DFT results

1. D019 WIr3 (P63/mmc), Ru substituting for Ir, 1 in 18: HSE06 substitutional energy -0.14 eV